Crystal, Space group, Case, Method, Remark, Result
"(2×1)-O on W(110), 0.5 ML, threefold hollow adsorption", -, "band of the antisymmetric W-O stretch of O bonded to Si and three W (the lower in wavenumber of 2 such; one mode per cell) at the reacting site after the step SiMe3(NMe2) → SiMe3* + NMe2*, lateral cell size 1.1 nm²", r²SCAN+rVV10, such values missed their lab check in r2SCAN+rVV10; the product may have lower forms, harmonic frequency 352 cm^-1; harmonic vibrational frequency upon H-to-D isotopic substitution 336 cm^-1
the reaction SiFI2* → SiFI* + I* on Si-terminated Mo5Si3(110), -, -, optB88-vdW//rev-vdW-DF2, the same calculation in rev-vdW-DF2 missed its lab check; further bonds break past the saddle, Ea from the adsorbed reactant 0.09 eV
a regular C-C bond with added H near the interface of SiO2 on the polar faces of 4H-SiC (model 4), -, "1.1 Å into the 4H-SiC from interface 1, the Si face, (0001), of 4H-SiC against SiO2", HSE06, one site in one model; the passivant doesn't stay bonded at the defect; not checked against measurements, "binding energy (positive if bound) relative to interstitial H 7.2 Å into the 4H-SiC, Fermi level at the VBM of 4H-SiC 1.50 eV"
amorphous WO3 with one added Ru atom, -, "charge q = +3, EF − E_VBM = Eg/2, mean of the per-cell minimum-energy sites", r²SCAN+rVV10 on r²SCAN geometries, not checked against measurements; a learned potential made the glass; the glass settled further in some cells, E_sol vs. bulk Ru -1.33 eV; solution energy referenced to the isolated Ru atom -8.00 eV
RuAl(110)/Pca2_1-Hf0.5Zr0.5O2(001)/RuAl(110) heterostructure under short-circuit boundary conditions, -, "8 cation planes thick, ordered alloy, CsCl-type RuAl strained to fit the film, abrupt single-domain model, polarization counted from cubic fluorite, with 1/2 O removed and 1/2 F added for each outermost cation at its top interface, at the bottom electrode", LDA on r²SCAN+rVV10 geometries, the same calculation in r2SCAN+rVV10 missed its lab check; includes any change in the interface's bonding, switching-induced shift of the electron injection barrier (P away from minus toward the electrode) -0.02 eV
HZO (HfZrO4), "Pc, monoclinic", "hydrogen–aluminum complex (H(i)–Al(Zr)), polar orthorhombic phase, Hf and Zr in alternate (001) planes, charge -1, spin 1/2, about C1 symmetry, nucleus: Al with 6 O at 1.88 to 2.04 Å, part of the defect, 3.91 Å from the atom with the most spin", PBEsol on HSE06 geometries, this charge is never the stable one; the isotropic part lacks core polarization, isotropic hyperfine parameter a for ²⁷Al 0.46 MHz; ²⁷Al anisotropic hyperfine constant b (A∥ = a + 2b) 0.28 MHz
amorphous indium gallium zinc oxide with an atomic ratio of In:Ga:Zn = 5:1:6, -, "Zn atom (bonded to 4 O at 1.91 to 2.03 Å), undefected host, quenched structure no. 6", r2SCAN, such values missed their lab check; a learned potential made the glass, ⁶⁷Zn C_Q 30.2 MHz; quadrupolar asymmetry parameter ηQ 0.52
grain boundary diffusion of Ag along the Σ5 (310)[001] symmetric tilt grain boundary in fcc Rh, -, -, r2SCAN, this method missed its lab check, energy change on segregation from the lowest-energy site in bulk Rh (negative if energetically favourable) -0.75 eV
"freestanding ZrO2 membrane with (211) faces and 5 cation layers, derived from the antipolar orthorhombic Pbca polymorph", -, "-3% biaxially strained bare slab, indexed to a 10.1 × 5.3 × 5.1 Å cell", r²SCAN+rVV10, not checked against measurements; the k-mesh can miss a band edge, ionisation energy (mean of both faces) 7.00 eV; EA (average of both surfaces) 2.63 eV; calculated band gap (counting any surface states) 4.38 eV
splitting of surface-bound (CH3)2NNH2 into surface-bound CH3N(CH2)NH2 and H on the ruthenium (0001) surface already carrying 1.9 cyclopentadienyl ligands per square nanometer, -, simulation cell of 1.59 nm² in the surface plane, harmonic transition-state theory on rev-vdW-DF2, "this method missed its lab check on clean surfaces' barriers; any barrier to entering the layer is left out; may be too fast, as any rise to the separated fragments isn't counted", "log10 of the reactive uptake coefficient at 300 °C, excluding site blocking by the layer -0.1"
amorphous indium gallium zinc oxide with an atomic ratio of In:Ga:Zn = 1:3:2, -, "O atom (bonded to 3 Ga and 1 Zn; 3.67 Å from the defect) at interstitial H (charge +1; as a hydroxyl; nearest metals Ga at 2.5 Å, Ga at 2.5 Å, Ga at 3.3 Å, Zn at 3.4 Å and Ga at 3.5 Å)", r2SCAN, "not checked against measurements; a learned potential made the glass; without the cell's charged background, about 0.2 eV higher per unit of positive charge; with the core hole its sign may differ", initial-state ΔBE(O 1s) vs. the O mean in the defect-free film 0.89 eV; initial-state O 1s core-level binding energy shift relative to the same atom in the defect-free structure 0.15 eV
the Pd vacancy on Si-terminated MnP-type PdSi(011), -, "ideal cut, lowest-energy termination", RPBE, the same calculation in r2SCAN missed its lab check on pure metals' adatoms; its lowest form is Si vacancy plus Si on Pd's site; a lower path may exist; this ideal face wouldn't be stable in equilibrium, "hopping barrier along [100] 0.99 eV; total activation energy of diffusion (E_form + E_mig) in the [100] direction, stoichiometric crystal at 300 °C 1.25 eV; E‡ for migration parallel to [100], relative to the unreconstructed defect configuration 0.79 eV; diffusion barrier Em perpendicular to [100] 0.90 eV; Ea of diffusion ⊥ [100], formation energy included, stoichiometric crystal at 300 °C 1.15 eV; saddle-point energy for hopping across [100], referenced to the unreconstructed defect 0.69 eV"
clean Si(001)-2×1 with rebonded SB steps, -, "reaction C2H2(g) → C2H2* (addition to dangling bonds; one C atom bonds to each site) at two neighbouring rebonded atoms at a step's foot (bare Si and bare Si), 4.73 nm² cell", HSE06-D3(BJ)//r²SCAN+rVV10, "r2SCAN+rVV10 missed its lab check on barriers; a barrierless path may exist; a higher saddle may lie on the way; a lower path may exist; a structure isn't fully relaxed; the saddle may be that of another motion; the steps were kept buckled, though a level form with spins is lower in some methods", energy barrier of the reverse step 2.50 eV
amorphous Al2O3 on β-Ga2O3(-201), -, "O vacancy (charge 0; 1.9 Å into the amorphous Al2O3 from the interface; nearest its centre are Al at 1.7 Å, Al at 1.7 Å and Al at 2.0 Å) in a stack", PBEsol on HSE06 geometries, atoms' shifts narrowly missed their lab check; one small model of the interface; the glass has partly ordered, "defect-induced Al 2p core-level binding-energy shift without final-state effects, for an individual atom 3.4 Å from the defect centre -0.01 eV; defect-induced Al 2p core-level binding-energy shift without final-state effects, for an individual atom 3.5 Å from the defect centre 0.02 eV; defect-induced Al 2p core-level binding-energy shift without final-state effects, for an individual atom 3.6 Å from the defect centre -0.08 eV; defect-induced O 1s core-level binding-energy shift without final-state effects, for an individual atom 3.7 Å from the defect centre 0.04 eV"
"near-interface V_Ga, fully strained (pseudomorphic) In0.5Ga0.5As on InP(001)", -, "8.1-Å depth into In0.5Ga0.5As relative to interface 1, bonded to 4 As atoms", r2SCAN, one site in one model; shallow levels aren't counted; the defect moves or rebonds away from this site, sole stable charge state within the In0.5Ga0.5As band gap 1 e
bare Ta(110), -, "Cl atom (in Cl4W; bonded to W, and to 3 Ta of the surface; one of 4 alike) of the adsorbed product of the step WCl5 → WCl4* + Cl*, coverage 0.81 per nm²", r²SCAN ΔSCF on r²SCAN+rVV10 geometries, "its lab check passed, but had no case like this; the product may have lower forms", "Cl 2p3/2 binding energy (referenced to the Fermi level, calibrated to one measured line) 200.22 eV"